Computed values

* TiPtSi [F$\bar{4}$3m, cubic], -2.4% biaxial strain in the (001) plane: GGA-PBE density 8.935 g/cm³, mean distance to the nearest neighbour 2.540 Å, shortest distance from Pt to its first shell of neighbours 2.540 Å, longest distance from Pt to its first shell of neighbours 2.540 Å, strain normal to the (001) plane 3.024 %
* SnGeSi$_{4}$ [C222, orthorhombic]: GFN1-xTB (tight binding) longitudinal speed of sound in a polycrystal 5.974 km/s, transverse speed of sound in a polycrystal 3.184 km/s, elastic Debye temperature 368.3 K